When an O atom (neighbours Ga at 1.83 Å (which has 4 O), Zn at 1.88 Å (3 O), Zn at 1.90 Å (3 O); 3.32 Å from the defect) at an O vacancy holding one H (charge +1; as H on metal; the missing O was bonded to 1 In and 2 Zn; nearest metals Zn at 1.8 Å, In at 2.2 Å, Zn at 2.9 Å, Ga at 3.1 Å and Ga at 3.2 Å) in amorphous InGaZnO4 of low density (5.24 g/cm³) is calculated with LAK on r²SCAN geometries (remark: such values missed their lab check; a learned potential made the glass), the quadrupole coupling C_Q of ¹⁷O is 5.00 MHz and the field-gradient asymmetry η is 0.16.

We ran DFT-r2SCAN on an O atom (bonded to 1 In and 2 Zn; 3.73 Å from the defect) at an O vacancy (charge 0; the missing O was bonded to 4 Zn; nearest metals Zn at 1.4 Å, Zn at 1.7 Å, Zn at 2.1 Å, Zn at 2.5 Å and Zn at 3.6 Å) in amorphous In-Zn oxide (In:Zn = 1:5) (remark: such values missed their lab check; a learned potential made the glass) and found that its quadrupole coupling C_Q of ¹⁷O is 4.93 MHz and its field-gradient asymmetry η is 0.70.

We ran LAK on r²SCAN geometries on an O atom (bonded to 1 In and 3 Zn; 3.74 Å from the defect) at interstitial H (charge -1; as a hydroxyl; nearest metals Zn at 2.5 Å, Zn at 2.5 Å, In at 2.5 Å, Zn at 2.6 Å and Zn at 2.8 Å) in amorphous In-Zn-O with In:Zn = 1:2 (remark: such values missed their lab check; a learned potential made the glass; metals trap two of the electrons, and in HSE06 such forms are almost never as stable as charge +1) and found that its quadrupole coupling C_Q of ¹⁷O is 2.10 MHz.

We ran LAK on r²SCAN geometries on an O atom (bonded to 2 In and 2 Zn; 3.76 Å from the defect) at interstitial H (charge -1; as a hydroxyl; nearest metals Zn at 2.3 Å, Ga at 2.3 Å, Zn at 2.6 Å, Zn at 2.7 Å and In at 2.7 Å) in amorphous oxide with a metal composition of In:Ga:Zn = 4:2:3 (remark: such values missed their lab check; a learned potential made the glass; metals trap two of the electrons, and in HSE06 such forms are almost never as stable as charge +1) and found that its quadrupole coupling C_Q of ¹⁷O is 2.41 MHz.

We ran HSE06 on r²SCAN geometries on an O atom (bonded to 2 In and 1 Zn; to 2 In and 2 Zn without the defect; 2.79 Å from the defect) at an O vacancy holding one H (charge -1; as H on metal; the missing O was bonded to 2 In and 2 Zn; nearest metals In at 1.3 Å, In at 1.7 Å, In at 2.8 Å, Zn at 3.8 Å and Ga at 3.8 Å) in amorphous oxide with a metal composition of In:Ga:Zn = 3:1:2 (remark: such values missed their lab check; a learned potential made the glass; metals trap two of the electrons, and in HSE06 such forms are almost never as stable as charge +1) and found that its quadrupole coupling C_Q of ¹⁷O is 5.50 MHz.

When an O atom (bonded to 3 In and 1 Zn; 3.33 Å from the defect) at an O vacancy (charge 0; the missing O was bonded to 1 In, 1 Ga and 2 Zn; nearest metals Zn at 1.5 Å, Ga at 1.7 Å, In at 1.9 Å, Zn at 2.6 Å and Zn at 3.6 Å) in amorphous oxide with a metal composition of In:Ga:Zn = 2:1:2 is calculated with LAK on r²SCAN geometries (remark: such values missed their lab check; a learned potential made the glass), the quadrupole coupling C_Q of ¹⁷O is -1.23 MHz.

When an O atom (bonded to 1 In and 2 Ga; to 2 In and 2 Ga without the defect; 2.34 Å from the defect) at an O vacancy holding two H (charge +2; as one H on metal and a hydroxyl; the missing O was bonded to 1 In and 2 Ga; nearest metals Ga at 1.6 Å, In at 2.1 Å, Ga at 2.7 Å, Ga at 3.0 Å and In at 3.2 Å) in amorphous In-Ga-O with In:Ga = 1:1 is calculated with DFT-r2SCAN (remark: such values missed their lab check; a learned potential made the glass), the quadrupole coupling C_Q of ¹⁷O is 3.99 MHz and the field-gradient asymmetry η is 0.85.